compound  symmetry  case  method  remark  result
CuScHfS4  Imma, No. 74  valence-band holes  HSE06 + spin-orbit coupling  -  maximum PF/τ at 300 K with a Seebeck coefficient of at least 100 μV/K in magnitude 11 ×10¹⁰ W/(m K² s)
HgSnS  P3m1, No. 156  conduction-band electrons  r2SCAN + spin-orbit coupling  The undoped crystal's own electrons and holes change the coefficient by 10 μV/K or more up to 10¹⁹ per cm³ at 600 K and up to 10¹⁹ at 900 K, and the second set's often at heavier doping and lower temperature too. Those values hang on the gap, and on giving electrons and holes the same relaxation time. r2SCAN usually makes a gap too narrow. HSE06 gives these bands a gap of 0.62 eV  maximum PF/τ at 600 K with a Seebeck coefficient of at least 100 μV/K in magnitude 37 ×10¹⁰ W/(m K² s)
Mg2HgTe3  Cc, No. 9  conduction-band electrons  HSE06 + spin-orbit coupling  -  (S²σ/τ)_max at T = 300 K 2.4 ×10¹⁰ W/(m K² s); (S²σ/τ)_max at T = 600 K 9.1 ×10¹⁰ W/(m K² s); (S²σ/τ)_max at T = 900 K 19 ×10¹⁰ W/(m K² s)
Ba2PbUO6  Fm-3m, No. 225  conduction-band electrons  HSE06 + spin-orbit coupling  The electrons are so heavy that they may hop rather than move in bands, which the calculation assumes  (S²σ/τ)_max at T = 300 K 0.87 ×10¹⁰ W/(m K² s); (S²σ/τ)_max at T = 600 K 4.1 ×10¹⁰ W/(m K² s); (S²σ/τ)_max at T = 900 K 9.5 ×10¹⁰ W/(m K² s)
arsenopyrite-type RhSb2  -  valence-band holes  r2SCAN + spin-orbit coupling  The undoped crystal's own electrons and holes change the coefficient by 10 μV/K or more up to 10¹⁹ per cm³ at 300 K, up to 10²⁰ at 600 K and up to 10²⁰ at 900 K, and the second set's often at heavier doping and lower temperature too. Those values, of which some even have their sign reversed, hang on the gap, and on giving electrons and holes the same relaxation time. HSE06 gives these bands a gap of 0.14 eV  (S²σ/τ)_max at T = 300 K 13 ×10¹⁰ W/(m K² s); (S²σ/τ)_max at T = 600 K 39 ×10¹⁰ W/(m K² s); (S²σ/τ)_max at T = 900 K 63 ×10¹⁰ W/(m K² s)
CuP10  P-1, No. 2  conduction-band electrons  HSE06 + spin-orbit coupling  -  (S²σ/τ)_max at T = 300 K 12 ×10¹⁰ W/(m K² s); (S²σ/τ)_max at T = 600 K 20 ×10¹⁰ W/(m K² s); (S²σ/τ)_max at T = 900 K 24 ×10¹⁰ W/(m K² s)
VP2  C2/m  electrons  HSE06 + spin-orbit coupling  -  (S²σ/τ)_max at T = 300 K 4.6 ×10¹⁰ W/(m K² s); (S²σ/τ)_max at T = 600 K 15 ×10¹⁰ W/(m K² s); (S²σ/τ)_max at T = 900 K 24 ×10¹⁰ W/(m K² s)
spinel CdIn2S4  -  conduction-band electrons  HSE06 + spin-orbit coupling  -  (S²σ/τ)_max at T = 300 K 1.5 ×10¹⁰ W/(m K² s); (S²σ/τ)_max at T = 600 K 4.2 ×10¹⁰ W/(m K² s); (S²σ/τ)_max at T = 900 K 8.9 ×10¹⁰ W/(m K² s)
BaTiN2  P4/nmm, No. 129  conduction-band electrons  HSE06 + spin-orbit coupling  -  (S²σ/τ)_max at T = 300 K 7.1 ×10¹⁰ W/(m K² s); (S²σ/τ)_max at T = 600 K 14 ×10¹⁰ W/(m K² s); (S²σ/τ)_max at T = 900 K 19 ×10¹⁰ W/(m K² s)
Ga7Se10  R32  electrons  hybrid DFT (HSE06)  -  (S²σ/τ)_max at T = 300 K 12 ×10¹⁰ W/(m K² s); (S²σ/τ)_max at T = 600 K 17 ×10¹⁰ W/(m K² s); (S²σ/τ)_max at T = 900 K 21 ×10¹⁰ W/(m K² s)
Cu2InGaSe4  I-42m, No. 121  conduction-band electrons  HSE06 + spin-orbit coupling  -  (S²σ/τ)_max at T = 300 K 1.4 ×10¹⁰ W/(m K² s); (S²σ/τ)_max at T = 600 K 6.0 ×10¹⁰ W/(m K² s); (S²σ/τ)_max at T = 900 K 14 ×10¹⁰ W/(m K² s)
FePSe  P21/c, No. 14  conduction-band electrons  r2SCAN + spin-orbit coupling  The undoped crystal's own electrons and holes change the coefficient by 10 μV/K or more up to 10¹⁹ per cm³ at 900 K, and the second set's often at heavier doping and lower temperature too. Those values hang on the gap, and on giving electrons and holes the same relaxation time. r2SCAN usually makes a gap too narrow  (S²σ/τ)_max at T = 300 K 32 ×10¹⁰ W/(m K² s); (S²σ/τ)_max at T = 600 K 48 ×10¹⁰ W/(m K² s); (S²σ/τ)_max at T = 900 K 52 ×10¹⁰ W/(m K² s)
KPrPdO3  C2/m, No. 12  conduction-band electrons  hybrid DFT (HSE06)  -  (S²σ/τ)_max at T = 300 K 28 ×10¹⁰ W/(m K² s); (S²σ/τ)_max at T = 600 K 51 ×10¹⁰ W/(m K² s); (S²σ/τ)_max at T = 900 K 73 ×10¹⁰ W/(m K² s)
HfZr2Pt4Sb4  I-42m  holes  HSE06 + spin-orbit coupling  -  maximum PF/τ at 300 K with a Seebeck coefficient of at least 100 μV/K in magnitude 13 ×10¹⁰ W/(m K² s)
Ba3Bi2O6  I4/mmm, No. 139  valence-band holes  r2SCAN + spin-orbit coupling  The undoped crystal's own electrons and holes change the coefficient by 10 μV/K or more up to 10¹⁸ per cm³ at 600 K and up to 10¹⁹ at 900 K, and the second set's often at heavier doping and lower temperature too. Those values hang on the gap, and on giving electrons and holes the same relaxation time. r2SCAN usually makes a gap too narrow. HSE06 gives these bands a gap of 1.01 eV  (S²σ/τ)_max at T = 300 K 5.7 ×10¹⁰ W/(m K² s); (S²σ/τ)_max at T = 600 K 11 ×10¹⁰ W/(m K² s); (S²σ/τ)_max at T = 900 K 15 ×10¹⁰ W/(m K² s)
C4H5LiO6  P21, No. 4  valence-band holes  HSE06 + spin-orbit coupling  The holes are so heavy that they may hop rather than move in bands, which the calculation assumes  (S²σ/τ)_max at T = 300 K 19 ×10¹⁰ W/(m K² s); (S²σ/τ)_max at T = 600 K 19 ×10¹⁰ W/(m K² s); (S²σ/τ)_max at T = 900 K 16 ×10¹⁰ W/(m K² s)